Simulation summary

Q: What does r2SCAN give for LaRhSn (space group C2/m)?
A: The average QTAIM atomic volume of La is 23.0 Å^3, the average QTAIM atomic volume of Rh is 23.0 Å^3 and the average QTAIM atomic volume of Sn is 27.4 Å^3.

Task: estimate the r2SCAN+rVV10 result for As1 Sb1 Sr1 (space group Cm, No. 8).
Answer: average QTAIM atomic volume of Sr 19.6 Å^3, average QTAIM atomic volume of Sb 35.5 Å^3 and average QTAIM atomic volume of As 31.1 Å^3

Q: What does r2SCAN give for Pd1 Pt2 Sc4 Zn1 (space group R-3m, No. 166)?
A: The average QTAIM atomic volume of Sc is 10.7 Å^3, the average QTAIM atomic volume of Pd is 23.1 Å^3, the average QTAIM atomic volume of Pt is 28.7 Å^3 and the average QTAIM atomic volume of Zn is 19.7 Å^3.

Task: estimate the r2SCAN result for Al1 B6 Bi1 O18 Sr6 (space group R-3, No. 148).
Answer: average QTAIM atomic volume of Sr 16.4 Å^3, average QTAIM atomic volume of Bi 17.1 Å^3, average QTAIM atomic volume of Al 3.2 Å^3, average QTAIM atomic volume of B 1.6 Å^3 and average QTAIM atomic volume of O 14.8 Å^3

Q: What does r2SCAN give for BaRhF5 (space group C2/c)?
A: The average QTAIM atomic volume of Ba is 25.0 Å^3, the average QTAIM atomic volume of Rh is 12.3 Å^3 and the average QTAIM atomic volume of F is 16.3 Å^3.

Q: What does r2SCAN give for Ca2Ni15Cu2 (space group R-3m)?
A: The average QTAIM atomic volume of Ca is 12.1 Å^3, the average QTAIM atomic volume of Ni is 12.6 Å^3 and the average QTAIM atomic volume of Cu is 11.6 Å^3.

Q: What does r2SCAN give for H4 Pd1 Sr2 (space group Pnma, No. 62)?
A: The average QTAIM atomic volume of Sr is 19.3 Å^3, the average QTAIM atomic volume of Pd is 23.9 Å^3 and the average QTAIM atomic volume of H is 9.7 Å^3.

Task: estimate the r2SCAN+rVV10 result for Bi1 Ca2 Pt1 (space group P4/mmm, No. 123).
Answer: average QTAIM atomic volume of Ca 13.9 Å^3, average QTAIM atomic volume of Pt 32.0 Å^3 and average QTAIM atomic volume of Bi 40.1 Å^3

Task: estimate the r2SCAN+rVV10 result for Ba3 K1 S6 U1 (space group R-3c, No. 167).
Answer: average QTAIM atomic volume of K 20.6 Å^3, average QTAIM atomic volume of Ba 27.4 Å^3, average QTAIM atomic volume of U 17.9 Å^3 and average QTAIM atomic volume of S 32.8 Å^3

Q: What does r2SCAN+rVV10 give for Ba1 K2 Te4 Th1 (space group P2/m, No. 10)?
A: The average QTAIM atomic volume of K is 23.2 Å^3, the average QTAIM atomic volume of Ba is 28.8 Å^3, the average QTAIM atomic volume of Th is 24.8 Å^3 and the average QTAIM atomic volume of Te is 55.1 Å^3.

Q: What does r2SCAN give for Al8 Ca3 Zn3 (space group Immm, No. 71)?
A: The average QTAIM atomic volume of Ca is 14.1 Å^3, the average QTAIM atomic volume of Zn is 21.5 Å^3 and the average QTAIM atomic volume of Al is 20.9 Å^3.

Task: estimate the r2SCAN+U result for ZnCo3O7 (space group R-3).
Answer: average QTAIM atomic volume of Zn 10.5 Å^3, average QTAIM atomic volume of Co 6.7 Å^3 and average QTAIM atomic volume of O 11.6 Å^3

Task: estimate the r2SCAN+rVV10 result for C6H22N4OS3Sn (space group P-1, No. 2).
Answer: average QTAIM atomic volume of N 12.8 Å^3, average QTAIM atomic volume of H 4.9 Å^3, average QTAIM atomic volume of Sn 18.0 Å^3, average QTAIM atomic volume of C 7.6 Å^3, average QTAIM atomic volume of O 22.1 Å^3 and average QTAIM atomic volume of S 34.5 Å^3

Task: estimate the r2SCAN+rVV10 result for Ge1 La7 P5 (space group Cmcm, No. 63).
Answer: average QTAIM atomic volume of La 24.6 Å^3, average QTAIM atomic volume of Ge 41.1 Å^3 and average QTAIM atomic volume of P 32.6 Å^3

Task: estimate the r2SCAN result for Ac1 O8 Pd6 Rb1 (space group Pm-3, No. 200).
Answer: average QTAIM atomic volume of Rb 16.8 Å^3, average QTAIM atomic volume of Ac 17.7 Å^3, average QTAIM atomic volume of Pd 15.4 Å^3 and average QTAIM atomic volume of O 10.4 Å^3

Q: What does r2SCAN+rVV10 give for C9H21Cl2N3OPt (space group P-1, No. 2)?
A: The average QTAIM atomic volume of N is 10.9 Å^3, the average QTAIM atomic volume of H is 5.9 Å^3, the average QTAIM atomic volume of Pt is 20.2 Å^3, the average QTAIM atomic volume of C is 7.9 Å^3, the average QTAIM atomic volume of O is 18.1 Å^3 and the average QTAIM atomic volume of Cl is 31.1 Å^3.